Calculated properties

Compound, Space group, Case, Method, Cl offset from the closest perfect-lattice Al site [Å]
Al3Hf, "I4/mmm, #139", "single additional Cl atom, on the Al sublattice, displacing the host Al, D0_22 type", DFT (r2SCAN), 0.01